hexagonal Hf-Pd-Al compound Hf3Pd2Al3 (space group No. 189) (uniaxial [1-100] strain of -3%) was studied in HSE, where its theoretical bandgap energy equals 0.00 eV.

In2GaAlN4 (space group Amm2) (+1% uniaxial strain along [100]) was studied in GFN1-xTB (tight binding), where its elastic strain energy equals 0.492 meV atom⁻¹ and its tension-positive uniaxial stress equals 1.081 GPa.

Within GGA-PBEsol, monoclinic Co-Ag-Cu compound CoAg4Cu3 (space group No. 6) is found to have a cell length a of 5.554 Å, a b-axis lattice constant of 2.719 Å, a unit-cell parameter c of 7.419 Å, a theoretical density of 10.09 g/cm3, a mean NN distance of 2.596 Å and a conventional-cell β of 90.71 degrees.

Within r²SCAN, HfTi3Se8 (space group C2/m) (+0.75% biaxial strain in the (001) plane) is found to have a longest Se–neighbour distance in the first coordination sphere of 2.691 Å and a strain along the (001) plane normal of -0.534 %.

Within MACE-MPA-0 (machine-learned potential), cubic Rh-Co compound RhCo2 (space group No. 227) is found to have a bulk modulus B of 231 GPa.

Within HSE, VAu2 (space group Immm) (remark: not the ground state; doubtful: it relaxed to a cell whose proportions differ from the given one's by over 8%) is found to have an electronic density of states near the Fermi level (within about 0.2 eV) of 0.336 states/eV per atom, a spin polarization around the Fermi energy of -15.56 % and a largest local spin magnetic moment μ_spin of 2.539 μB.

Within PBEsol+SOC, a sheet of ZrNI is found to have an EA of 4.00 eV.

Within r²SCAN, orthorhombic Au-Ag compound Au3Ag4 (space group No. 71) (uniaxial [100] strain of +2.25%) is found to have an electronic density of states near the Fermi level (within about 0.2 eV) of 0.245 states/eV per atom, an elastic strain energy of 1.823 meV atom⁻¹ and a tension-positive uniaxial stress of 1.525 GPa.

rhombohedral CsTmO2 (cesium thulium oxide) (space group No. 166) (in the RbTmO2 lattice) was studied in PBEsol+U+SOC, where its net magnetic moment μ equals 0.45 μB per atom.

triclinic C17H10N5O8Se4 (space group No. 2) was studied in HSE12s, where its theoretical bandgap energy equals 0.98 eV.

tetragonal NiAg2GeSe4 (space group No. 82) (magnetic ordering: ferromagnetic) was studied in GGA-PBEsol, where its ΔH_f equals -0.14 eV per atom.

tetragonal Ag-Zn-Sn compound Ag12Zn3Sn (space group No. 123) was studied in r²SCAN (remark: doubtful: it includes the strain energy of another functional's geometry), where its ΔH_f equals 0.02 eV per atom.